Simulation summary

## Ag4LaY in F-43m
HSEsol results
calculated band gap E_g: 0.00 eV

## WMn2Ga in Fm-3m
PBEsol results
calculated band gap E_g: 0.00 eV

## Ba2La2Ag2SeS5 in #8, on the lattice of Sr2La2Ag2SeS5
r²SCAN results
calculated band gap E_g: 1.34 eV

## Co2NiGa in F-43m
HSEsol results
calculated band gap E_g: 0.00 eV

## POFCl2 in P21/c
DD-RSH-CAM results
calculated band gap E_g: 10.03 eV

## YLuV2O8 in #119
HSE06 results
calculated band gap E_g: 4.59 eV

## Ni2AgGa2 in P-3m1
HSE06 results
calculated band gap E_g: 0.00 eV

## SnAs4Se7 in #164
HISS results
calculated band gap E_g: 0.57 eV

## solid hydrogen peroxide (HO) in P41212, at 4 GPa
HSE06+D3 results
calculated band gap E_g: 7.37 eV

## FrInO2 in #122, +2% uniaxial strain along [100]
r²SCAN results
calculated band gap E_g: 2.17 eV

## SnS2 in #166, +0.8% biaxial strain in the (0001) plane
mTASK results
calculated band gap E_g: 2.34 eV
experiment: unstrained SnS2 (phase not stated): band gap 2.18 eV (bulk)

## Hf3Mn2Pd in #123
r2SCAN+SOC results
calculated band gap E_g: 0.00 eV

## AgCu in #221, on the lattice of PdCu
HISS results
calculated band gap E_g: 0.00 eV

## Au2ZrAl in P4/mmm, on the lattice of Au2AgAl
PBEsol+SOC results
calculated band gap E_g: 0.00 eV

## InAl3Ga3P4Sb3 in #8
r²SCAN results
calculated band gap E_g: 0.59 eV

## Hg4CdS5 in #119
HSE06 results
calculated band gap E_g: 0.68 eV